Simulation summary

| formula | space group | case | functional | remark | result |
|---|---|---|---|---|---|
| single gas-phase pair of neutral Y atoms | - | lowest electronic state found, spin-unrestricted | scalar-relativistic r2SCAN | - | ⟨S²⟩ at 0.3 Å 0.00; ⟨S²⟩ at 0.35 Å 0.00; ⟨S²⟩ at 0.4 Å 0.00; ⟨S²⟩ at 0.45 Å 0.00; ⟨S²⟩ at 0.5 Å 2.01; ⟨S²⟩ at 0.6 Å 2.00 |
| β-Si3N4(0001) with 6.0 Cl and 6.0 NH per nm² | - | surface Si atom (bonded to 4 N; 3.2 Å below the surface's top heavy atom; one of 9 alike) | HSE06 ΔSCF on r2SCAN+rVV10 geometries | its lab check passed, but had no case like this | Si 2p3/2 BE (vs. E<sub>vac</sub>, one-point calibration to experiment) 106.96 eV |
| gas-phase reaction GeCl3(NEt2) → GeCl3(NHEt) + C2H4 | - | - | CCSD(T)//PBE0-D3(BJ) | not checked against measurements | ΔH‡_298K for a single step 298.7 kJ mol⁻¹ |
| a free-standing (011) film of 7 cation layers cut from polar orthorhombic (Pca21) Hf0.5Zr0.5O2 | - | polar axis c, Hf and Zr in alternate planes, bare | r2SCAN+rVV10 | not checked against measurements | polymorph energy of the bulk from which the slab was cut, measured from the monoclinic (P21/c) bulk 38.7 meV per cation |
| ligand-exchange equilibrium [TaO(OH)<sub>3</sub>(H<sub>2</sub>O)<sub>2</sub>] + C<sub>6</sub>H<sub>6</sub>O ⇌ [Ta(C<sub>6</sub>H<sub>5</sub>O)(OH)<sub>4</sub>(H<sub>2</sub>O)] + H<sub>2</sub>O in water | - | ligand, in any protonation state: phenolate | ωB97M-V/C-PCM//B3LYP-D4 with no outer waters | not checked against measurements, and ωB97M-V/SMD's mean absolute error on binding constants is 8.1 log units | decadic logarithm of K<sub>eq</sub> at 25 °C 4.3 |
| amorphous Al<sub>2</sub>O<sub>3</sub> with 7.2×10¹⁴ F atoms/cm² | - | reaction Al(CH3)* + F* + Al(CH3)3(g) → Al(CH3)2* + AlF(CH3)2(g) at a top Al atom (originally bonded to 2 O and 2 F), 1.11 nm² cell | r2SCAN+rVV10 | not checked against measurements; a state may be metastable; one patch of a glass that a learned potential made; the surface is metastable, as it has a lower form | reaction energy ΔE for taking up the ligand 0.32 eV |
| cubic Si | Fd-3m | ISF lying in the (111) plane, with 2×10²⁰ free holes per cm³ | LDA on r2SCAN geometries | not checked against measurements | fault energy per unit area 32.7 mJ/m² |
| a-SiO<sub>2</sub> surface covered with fluorine at 4.1 atoms/nm² | - | reaction F* + SiMe3(NMe2) → NMe2* + SiMe3F (SiMe3(NMe2) = (dimethylamino)trimethylsilane), 1.45 nm² cell | HSE06-D3(BJ)//r2SCAN+rVV10 | not checked against measurements; one patch of a glass that a learned potential made; the slab has a lower form | reaction energy to the adsorbed products, relative to the separated reactants -1.11 eV; ΔE<sub>rxn</sub> (separated reactants → separated products) -0.58 eV; product desorption energy 0.53 eV |